First-principles data

Within HSE06+D3(BJ)//r2SCAN+rVV10, one Pt adatom on a diamond(111) surface whose top C atoms each carry one H (remark: the same calculation in r2SCAN+rVV10 missed its lab check on metal adatoms; it has partly or wholly broken a bond of the surface) is found to have an E_ads (vs. isolated atom, negative = bound) of -2.320 eV.
Within r2SCAN on HSE06 geometries, F(O)-Sc(Hf) in HfZrO4 [Pc, No. 7] (polar orthorhombic phase, Hf and Zr in alternate (001) planes, charge +1, spin 1/2, on the O site with 2 Hf and 1 Zr at a mean 2.11 Å, about C1 symmetry, nucleus: O with 2 Zr at 2.16 to 2.27 Å and 1 Sc at 2.25 Å, with the most spin) (remark: a lower, rearranged state exists) is found to have a ¹⁷O quadrupole coupling constant of -11.8 MHz and a Voronoi atomic spin population ρ of 0.709 electrons.
Within RPBE ΔSCF on r2SCAN+rVV10 geometries, a C atom (bonded to 3 H and Si; one of 2 alike) of intact adsorbed SiMe2(OMe)2 on clean (111) surface of copper (surface concentration Γ = 1.14 nm⁻²) (remark: not checked against measurements; the hole is probably overscreened in this small cell) is found to have a core-level C 1s binding-energy shift (relative to C bonded to 3 H and Si in gaseous SiMe2(OMe)2, after adding the adsorbate-free surface's work function) of -0.41 eV.
the reaction Al(N(CH3)2)3* → Al(N(CH3)2)2* + N(CH3)2* on Al/Ni-terminated NiAl(110) precovered with 8.5 CO per nm² (1.64 nm² cell) was studied in optB88-vdW//rev-vdW-DF2 (remark: the same calculation in rev-vdW-DF2 missed its lab check on clean surfaces' barriers; the surface itself rearranges), where its forward activation barrier from the adsorbed reactant equals 0.78 eV.
Mo on Al's site near the interface of amorphous Al2O3 on monolayer MoS2 (5.0 Å into the amorphous Al2O3 from interface 1, at a site bonded to 4 O) was studied in HSE06+D3(BJ) (remark: one site in one model; includes a wider rearrangement of the stack; not converged with the cell's size; this method missed its lab check), where its effective U for charge state +2 equals 1.25 eV.
Ba(Hf)-F(i) in monoclinic HfO2 (most favourable atomic arrangement for each defect charge) was studied in HSE06 (remark: not checked against measurements), where its ε(-1/-3) − E_VBM at ΔV/V = -1.5% (hydrostatic) equals 2.282 eV, its ε(-1/-3) − E_VBM at ΔV/V = +1.5% (hydrostatic) equals 2.177 eV, its defect level E(-1/-3) − Ev, (001) biaxial strain of +2% equals 2.289 eV, its thermodynamic transition level ε(-1/-3) relative to the valence band maximum, uniaxial stress along [100] giving -1% strain equals 2.258 eV and its thermodynamic transition level ε(-1/-3) relative to the valence band maximum, uniaxial stress along [100] giving +1% strain equals 2.181 eV.
A C atom (in C3H9O3Ti; bonded to 3 H and O; one of 3 alike) of the adsorbed product of the step O-H* + Ti(OMe)4 → O-Ti(OMe)3* + MeOH on hydroxylated anatase TiO2(001) surface (4.7 terminal OH/nm²) (surface concentration Γ = 0.78 nm⁻²) was studied in r2SCAN+rVV10 (remark: the real surface's full reconstruction is left out; the product may have lower forms), where its C-H bond distance equals 1.09 Å, its C-O bond distance equals 1.42 Å and its height relative to the topmost heavy atom of the surface before adsorption equals 1.3 Å.
a bilayer of GaSe-type Ga2SSe (Se-Ga-Ga-S from the bottom) on ZrS2 sliding from AbC AccA to AbC BaaB stacking (stacking sequence read from the bottom up, capital letters denote anions, lattice-matched by strain) was studied in optB86b-vdW (remark: not checked against measurements), where its in-plane lattice parameter a equals 3.669 Å, its change in the electrostatic potential jump, upper minus lower vacuum equals -86.5 mV and its half the magnitude of the change in 2D out-of-plane polarization on switching equals 0.383 pC/m.